{"compound": "Y2Ni4AlGe3", "space_group": "P-4m2", "method": "DFT (PBEsol)", "remark": "without LO-TO splitting", "maximum zone-center phonon frequency (no LO-TO splitting) [cm-1]": 331}
{"compound": "GeZnSi2O6", "space_group": "P3m1, No. 156", "method": "MACE-MPA-0 (machine-learned potential)", "remark": "without LO-TO splitting", "maximum zone-center phonon frequency (no LO-TO splitting) [cm-1]": 845}
{"compound": "Ti2CaBaO6", "space_group": "Pmm2, No. 25", "system": "in the unit cell of BaSrTi2O6", "method": "DFT (r2SCAN)", "remark": "without LO-TO splitting", "maximum zone-center phonon frequency (no LO-TO splitting) [cm-1]": 795}
{"compound": "C10H6B2F4N4", "space_group": "C2/m", "method": "HSE06+D3(BJ)", "remark": "without LO-TO splitting", "maximum zone-center phonon frequency (no LO-TO splitting) [cm-1]": 3484}
{"compound": "SnGaNi2Fe4", "space_group": "P-4m2, No. 115", "method": "SevenNet-l3i5 (machine-learned potential)", "remark": "doubtful: it relaxed to a cell whose proportions differ from the given one's by over 8%; without LO-TO splitting", "maximum zone-center phonon frequency (no LO-TO splitting) [cm-1]": 252}
{"compound": "Al4Rh4Ir4CdZn3", "space_group": "P-43m, No. 215", "method": "SevenNet-0 (machine-learned potential)", "remark": "without LO-TO splitting", "maximum zone-center phonon frequency (no LO-TO splitting) [cm-1]": 317}
{"compound": "Cu2Ag2Pd3", "space_group": "C2/m, No. 12", "method": "EAM (force field)", "remark": "without LO-TO splitting", "maximum zone-center phonon frequency (no LO-TO splitting) [cm-1]": 196}
{"compound": "Mn4FePtCo4", "space_group": "P4mm", "method": "MACE-MPA-0 (machine-learned potential)", "remark": "without LO-TO splitting", "maximum zone-center phonon frequency (no LO-TO splitting) [cm-1]": 239}
{"compound": "MgGaInS4", "space_group": "R3m, No. 160", "method": "SevenNet-l3i5 (machine-learned potential)", "remark": "without LO-TO splitting", "maximum zone-center phonon frequency (no LO-TO splitting) [cm-1]": 368}
{"compound": "V2Ti3C3N2", "space_group": "I4/mmm, No. 139", "method": "DFT (PBEsol)", "remark": "without LO-TO splitting", "maximum zone-center phonon frequency (no LO-TO splitting) [cm-1]": 695}
{"compound": "Al3In2NSb4", "space_group": "R3m, No. 160", "method": "MACE-MPA-0 (machine-learned potential)", "remark": "without LO-TO splitting", "maximum zone-center phonon frequency (no LO-TO splitting) [cm-1]": 684}
{"compound": "VLiNO", "space_group": "Pmmn, No. 59", "method": "DFT (PBEsol)", "remark": "without LO-TO splitting", "maximum zone-center phonon frequency (no LO-TO splitting) [cm-1]": 640}